Computed values

WRu3 in P63/mmc by DFT-HSE06 -> density of electronic states g(E) within roughly 0.2 eV on either side of the Fermi level 0.858 states/eV per atom
orthorhombic Zr3SiSe in Cmcm, No. 63 by DFT (LDA) -> density of electronic states g(E) within roughly 0.2 eV on either side of the Fermi level 0.617 states/eV per atom
tetragonal SrHfIr2Al in I-4m2, No. 119 by LAK -> density of electronic states g(E) within roughly 0.2 eV on either side of the Fermi level 0.522 states/eV per atom
tetragonal PdZnIn4 in P4/mmm, No. 123 by DFT (LDA) -> density of electronic states g(E) within roughly 0.2 eV on either side of the Fermi level 0.381 states/eV per atom
tetragonal CaTiPt2Ge in I-4m2, No. 119 by DFT-r2SCAN -> density of electronic states g(E) within roughly 0.2 eV on either side of the Fermi level 0.693 states/eV per atom, isotropically averaged Drude plasma energy 3.412 eV, intraband plasma energy for polarisation parallel to the basal plane 3.470 eV, Drude ħω_p (c-axis component) 3.293 eV, direction-averaged ρλ 15.71 10⁻¹⁶ Ω m², basal-plane resistivity scaling figure of merit (ρ0λ) 15.16 10⁻¹⁶ Ω m²
cubic IrCuAl2 in Fm-3m, No. 225 by PBEsol+SOC -> density of electronic states g(E) within roughly 0.2 eV on either side of the Fermi level 0.367 states/eV per atom
tetragonal TiCo4Al3 in I4/mmm, No. 139 by SOGGA -> density of electronic states g(E) within roughly 0.2 eV on either side of the Fermi level 0.648 states/eV per atom, spin polarization near EF 41.26 %, maximum local spin moment 0.250 Bohr magnetons
tetragonal RuZnGa2 in P4/mmm, No. 123 by HSEsol+SOC -> density of electronic states g(E) within roughly 0.2 eV on either side of the Fermi level 0.398 states/eV per atom, mean carrier speed at the Fermi energy 6.345 10⁵ m/s
tetragonal Pt2Cu5Ni in I4/mmm, No. 139, +1% biaxial strain in the (100) plane by DFT-PBEsol (remark: doubtful: the average over energy may be far from the value at the Fermi level itself, and can even change the other way) -> density of electronic states g(E) within roughly 0.2 eV on either side of the Fermi level 0.772 states/eV per atom
tetragonal Ta3RuCd2 in P4/mmm, No. 123 by r²SCAN-L -> density of electronic states g(E) within roughly 0.2 eV on either side of the Fermi level 0.869 states/eV per atom
Zr2MoS6 in C2/m by TASK -> density of electronic states g(E) within roughly 0.2 eV on either side of the Fermi level 0.330 states/eV per atom, spin polarization near EF 99.99 %, maximum local spin moment 1.867 Bohr magnetons
NiAu2Cu in Pmmm by DFT (LDA) -> density of electronic states g(E) within roughly 0.2 eV on either side of the Fermi level 0.517 states/eV per atom, mean carrier speed at the Fermi energy 5.204 10⁵ m/s
monoclinic In4N2PSb in Cm, No. 8 by DFT-HSE06 -> density of electronic states g(E) within roughly 0.2 eV on either side of the Fermi level 0.121 states/eV per atom
cubic Zr3InB in Pm-3m, No. 221 by DFT-PBEsol -> density of electronic states g(E) within roughly 0.2 eV on either side of the Fermi level 0.601 states/eV per atom, arithmetic mean of the Voigt and Reuss shear moduli 82.20 GPa, isotropic Young's modulus in the Voigt–Reuss–Hill (VRH) scheme 201.3 GPa, elastic stiffness coefficient c11 266.3 GPa, elastic stiffness coefficient c12 49.38 GPa, elastic stiffness coefficient c44 68.20 GPa
cubic CaCd3 in Pm-3m, No. 221, on the lattice of CaIn3 by HSEsol -> density of electronic states g(E) within roughly 0.2 eV on either side of the Fermi level 0.479 states/eV per atom, mean carrier speed at the Fermi energy 9.057 10⁵ m/s
Ni8Sn in I4/mmm, -3% biaxial strain in the (001) plane by DFT-HSE06 -> density of electronic states g(E) within roughly 0.2 eV on either side of the Fermi level 0.305 states/eV per atom, spin polarization near EF -16.07 %, maximum local spin moment 0.830 Bohr magnetons
cubic CdRhNiSn in F-43m, No. 216 by HISS -> density of electronic states g(E) within roughly 0.2 eV on either side of the Fermi level 0.396 states/eV per atom, mean carrier speed at the Fermi energy 8.741 10⁵ m/s, arithmetic mean of the Voigt and Reuss shear moduli 21.85 GPa, isotropic Young's modulus in the Voigt–Reuss–Hill (VRH) scheme 62.72 GPa, elastic stiffness coefficient c11 164.5 GPa, elastic stiffness coefficient c12 160.1 GPa
rhombohedral SnTi2Se6 in R-3, No. 148 by DFT (LDA) -> density of electronic states g(E) within roughly 0.2 eV on either side of the Fermi level 0.393 states/eV per atom
tetragonal CuO in P42/mmc, No. 131, -2.4% uniaxial strain along [001] by DFT-PBEsol -> density of electronic states g(E) within roughly 0.2 eV on either side of the Fermi level 0.530 states/eV per atom, mean carrier speed at the Fermi energy 3.140 10⁵ m/s, isotropically averaged Drude plasma energy 3.724 eV, intraband plasma energy for polarisation parallel to the basal plane 3.166 eV, Drude ħω_p (c-axis component) 4.642 eV, direction-averaged ρλ 12.05 10⁻¹⁶ Ω m²
B19 MoRh, +1.5% shear strain between [100] and [001] by DFT (LDA) -> density of electronic states g(E) within roughly 0.2 eV on either side of the Fermi level 0.769 states/eV per atom, mean carrier speed at the Fermi energy 4.999 10⁵ m/s, total energy per atom referenced to zero strain 1.420 meV/atom, shear stress σs 2.165 GPa
tetragonal TaZnAl in P4/nmm, No. 129 by r²SCAN+SOC -> density of electronic states g(E) within roughly 0.2 eV on either side of the Fermi level 0.447 states/eV per atom
hexagonal HfZrCTe in P63mc, No. 186 by OFR2 -> density of electronic states g(E) within roughly 0.2 eV on either side of the Fermi level 0.231 states/eV per atom
rhombohedral HgRhF6 in R-3, No. 148 by vdW-DF-cx -> density of electronic states g(E) within roughly 0.2 eV on either side of the Fermi level 0.783 states/eV per atom, spin polarization near EF -91.22 %, maximum local spin moment 0.610 Bohr magnetons
hexagonal Ti3Co2Ir3 in P-62m, No. 189, -2.4% uniaxial strain along [0001] by r²SCAN+SOC -> density of electronic states g(E) within roughly 0.2 eV on either side of the Fermi level 0.946 states/eV per atom, total energy per atom referenced to zero strain 6.485 meV/atom, uniaxial normal stress (compression negative) -6.253 GPa
Ta2V in P4/nmm, on the lattice of Ta2Mo by GAM -> density of electronic states g(E) within roughly 0.2 eV on either side of the Fermi level 1.527 states/eV per atom
rhombohedral Sb in R-3m, No. 166, +3% biaxial strain in the (10-10) plane by DFT-r2SCAN -> density of electronic states g(E) within roughly 0.2 eV on either side of the Fermi level 0.078 states/eV per atom, total energy per atom referenced to zero strain 9.170 meV/atom, mean in-plane stress σ∥ (positive = tensile) 1.487 GPa
Nb4Mn in I4/m, +2% biaxial strain in the (001) plane by DFT-r2SCAN -> density of electronic states g(E) within roughly 0.2 eV on either side of the Fermi level 0.866 states/eV per atom, total energy per atom referenced to zero strain 10.64 meV/atom, mean in-plane stress σ∥ (positive = tensile) 4.987 GPa
Y3PTe2 in P-3m1 by PBEsol+SOC -> density of electronic states g(E) within roughly 0.2 eV on either side of the Fermi level 0.471 states/eV per atom
rhombohedral Zn2Cu3Ge in R-3m, No. 166, on the lattice of Mg2Cu3Ge by DFT-r2SCAN -> density of electronic states g(E) within roughly 0.2 eV on either side of the Fermi level 0.279 states/eV per atom, isotropically averaged Drude plasma energy 6.333 eV, intraband plasma energy for polarisation parallel to the basal plane 6.306 eV, Drude ħω_p (c-axis component) 6.387 eV, direction-averaged ρλ 11.93 10⁻¹⁶ Ω m², basal-plane resistivity scaling figure of merit (ρ0λ) 12.21 10⁻¹⁶ Ω m²
InGa3P2Sb2 in Pm by DFT-HSE06 -> density of electronic states g(E) within roughly 0.2 eV on either side of the Fermi level 0.010 states/eV per atom, arithmetic mean of the Voigt and Reuss shear moduli 36.74 GPa, isotropic Young's modulus in the Voigt–Reuss–Hill (VRH) scheme 91.92 GPa, Poisson's ratio (Voigt–Reuss–Hill average) 0.251, HV (empirical estimate) 5.548 GPa, longitudinal acoustic velocity (polycrystalline average) 4.659 km/s
tetragonal HfRh2Cu in P4/mmm, No. 123 by HSE12 -> density of electronic states g(E) within roughly 0.2 eV on either side of the Fermi level 0.374 states/eV per atom, mean carrier speed at the Fermi energy 5.867 10⁵ m/s
tetragonal LaAuZnGa2 in I-4m2, No. 119, on the lattice of LaCuZnGa2 by DFT-PBEsol -> density of electronic states g(E) within roughly 0.2 eV on either side of the Fermi level 0.348 states/eV per atom